[DFT (PBEsol)] tin germanide (SnGe7) [#44], V(Sn)^× center, calculated in a cell of 32 atoms: density of states N(E) averaged over approximately EF ± 0.4 eV = 0.218 states/eV per atom
[SevenNet-l3i5+D3(BJ) (machine-learned potential)] Na6S2O9 [#139], V(O)^× center (6-fold site), 34-atom supercell, elemental reference states: formation energy E_f = 5.10 eV
[DFT-LDA] PdAu6In2 intermetallic [#12], (001) facet, 8.0 Å thick film (remark: doubtful: it includes the strain energy of another functional's geometry): surface formation energy = 1.53 J m⁻²
[r²SCAN+SOC] Pt2Al3 intermetallic [#164], As(Pt) center, on 1 of 18 sublattice sites (remark: doubtful: it includes the strain energy of another functional's geometry): energy of substitution = 3.54 eV
[HSE06 hybrid DFT] lithium titanium oxide (Li2Ti6O13) [#12], N(O) center (site 2 of 7), doped with 3.85% nitrogen: calculated occupied-unoccupied gap = 2.118 eV, total magnetic moment per cell = 1 μB, largest atomic spin magnetic moment = 0.579 μB
[DFT (PBEsol)] HfPo [#194], V(Hf)^× center, in the hafnium-rich limit, using a cell of 36 atoms: formation energy E_f = -1.24 eV
[r²SCAN+SOC] Y3AsS2 [#164], (11-20) facet, 7.9 Å thick film (remark: doubtful: it includes the strain energy of another functional's geometry): surface formation energy = 1.25 J m⁻²
[HLE17] Mg4TaNbO9 [P3c1]: calculated bandgap energy = 4.14 eV
[HSE12] cobalt indium oxide (Co4InO8) [#216], (001) facet, 4.1 Å thick film (remark: doubtful: this k-mesh is coarse for a metal): ionization potential = 7.73 eV
[r²SCAN+D3(BJ)] Ga6Te3SeS2 [#8], isolated sheet, number of layers: 1: energy of cleavage = 0.23 J m⁻²
[MS-PBEl] RuCoAl2 intermetallic [#25], V(Ru)^× center (next to 8 Al), calculated in a cell of 24 atoms: density of states N(E) averaged over approximately EF ± 0.4 eV = 0.458 states/eV per atom
[rev-vdW-DF2] Ti2Te3Se3 [#6]: density of states N(E) averaged over approximately EF ± 0.4 eV = 0.331 states/eV per atom, E_mix (ref. TiSe3 and TiTe3, both P21/m) = 1.921 meV/atom
[DFT (PBEsol)] HfNiGe2 [P4/nmm]: lattice constant a = 3.782 Å, c = 8.660 Å, D_calc = 10.25 g/cc, mean distance to the closest neighbouring atom = 2.550 Å, shortest nearest-neighbor distance = 2.374 Å
[DFT-LDA] scandium gallium aluminum nitride (Sc4GaAlN2) [#187], (11-20) facet, 4.8 Å thick film (remark: doubtful: it includes the strain energy of another functional's geometry): surface formation energy = 1.81 J m⁻²
[DFT (PBEsol)] GaAlHg2Co2Rh2 [#115]: D_calc = 11.93 g/cc, mean distance to the closest neighbouring atom = 2.646 Å, mean bond length at the Al site for 8-fold coordination = 2.650 Å, mean bond length at the Ga site for 8-fold coordination = 2.647 Å
[DFT-LDA] scandium zinc gallium germanide (Sc3ZnGa3Ge2) [#189]: calculated bandgap energy = 0.00 eV